First-principles data

r²SCAN molecular dynamics run on hydroxylated monoclinic HfO2(001) with 7.6 bridging OH per nm², recoil ejection of Hf from the surface, kick along the outward normal to the Hf atom, which has 6 Hf-O bonds to the surface and lies 1.70 Å below the highest atom, 1.06 nm² cell at 0 K, one trajectory after a recoil of 12.63 eV, the departing fragment being the kicked atoms with any ligands that hung on them, less any that have broken away (remark: may be off, as the trajectory didn't conserve energy well) finished: sum of the atomic-sphere magnetic moments of the departing fragment at 14.8 fs = 0.00 μB, sum of the atomic-sphere magnetic moments of the departing fragment at 31.3 fs = 0.00 μB, sum of the atomic-sphere magnetic moments of the departing fragment at 50.8 fs = 0.00 μB, sum of the atomic-sphere magnetic moments of the departing fragment at 73.3 fs = 0.00 μB, sum of the atomic-sphere magnetic moments of the departing fragment at 103.3 fs = 0.00 μB, sum of the atomic-sphere magnetic moments of the departing fragment at 145.3 fs = 0.00 μB
r²SCAN molecular dynamics run on β-Si3N4(0001) slab with 6.0 Si–H groups and 6.0 NH groups per nm², recoil ejection of SiH from the surface, 19.9 eV kick of the SiH group as a whole away from the surface along its normal, attached through 3 Si-N bonds, Si 1.16 Å below the topmost atom, 1.50 nm² cell at 0 K, one trajectory, fragment = kicked atoms with any co-departing ligands, minus dropped ones (remark: may be off, as the trajectory didn't conserve energy well) finished: sum of the atomic-sphere magnetic moments of the departing fragment at 4.74 fs = 0.00 μB, sum of the atomic-sphere magnetic moments of the departing fragment at 9.6 fs = 0.00 μB, sum of the atomic-sphere magnetic moments of the departing fragment at 15.49 fs = 0.22 μB, sum of the atomic-sphere magnetic moments of the departing fragment at 23.19 fs = 0.33 μB, sum of the atomic-sphere magnetic moments of the departing fragment at 34.41 fs = 0.09 μB, sum of the atomic-sphere magnetic moments of the departing fragment at 196.7 fs = 0.00 μB
r²SCAN molecular dynamics run on H-terminated Si0.5Ge0.5(100)-(2×1) (one H per dimer atom) after addition of 4.9 HF per nm², recoil ejection of SiF3 from the surface, kick along the outward normal to the group SiF3 as a whole, which has 1 Si-Ge bond to the surface and whose Si lies 1.44 Å below the highest atom, 1.22 nm² cell at 0 K, one trajectory after a recoil of 4.797 eV, the departing fragment being the kicked atoms with any ligands that hung on them, less any that have broken away (remark: may be off, as the trajectory didn't conserve energy well) finished: sum of the atomic-sphere magnetic moments of the departing fragment at 16.3 fs = 0.00 μB, sum of the atomic-sphere magnetic moments of the departing fragment at 31.3 fs = 0.00 μB, sum of the atomic-sphere magnetic moments of the departing fragment at 49.3 fs = 0.00 μB, sum of the atomic-sphere magnetic moments of the departing fragment at 68.8 fs = 0.00 μB, sum of the atomic-sphere magnetic moments of the departing fragment at 92.8 fs = 0.00 μB, sum of the atomic-sphere magnetic moments of the departing fragment at 124.3 fs = 0.00 μB